Compound & Symmetry & System & Theory & Remark & Result \\
\hline
ordered PbS0.5Te0.5 & No. 25 & -3% isotropic strain within the (100) plane & DFT-r2SCAN & doubtful & orientationally averaged effective hole mass (harmonic average) 0.206 mₑ \\
CoNi2Sn6 & No. 139 & - & PET-OMat-S (machine-learned potential) & - & elastic stiffness constant C44 21.84 GPa; isotropic Poisson ratio (VRH) 0.337; polycrystalline longitudinal sound velocity 3.817 km s⁻¹; transverse sound velocity vt of the polycrystalline aggregate 1.894 km s⁻¹; elastic-constant Debye temperature TD 231.8 K \\
O3-NaCoO2 & - & - & GLLB-SC & - & calculated VBM–CBM gap 2.45 eV \\
Mg6SSe5 & No. 8 & - & PBE0 & - & calculated VBM–CBM gap 4.27 eV \\